First-principles data

## SrCaSnN [#63]
DFT (r2SCAN) results
cell volume per atom: 24 Å³/atom

## ScHf7 [Immm]
DFT (r2SCAN) results
cell volume per atom: 23 Å³/atom

## Pd₃ZnB [#65]
DFT (r2SCAN) results
cell volume per atom: 14 Å³/atom

## BaAcF₅ [#15]
DFT (r2SCAN) results
cell volume per atom: 17 Å³/atom

## SrYMgIn [#216]
DFT (r2SCAN) results
cell volume per atom: 30 Å³/atom

## SrCaF₅ [#123]
DFT (r2SCAN) results
cell volume per atom: 13 Å³/atom

## MnFe₅(PO₄)₆ [#1]
r2SCAN+U results
cell volume per atom: 12 Å³/atom

## Y₂SbAs [#194]
r2SCAN+rVV10 results
cell volume per atom: 27 Å³/atom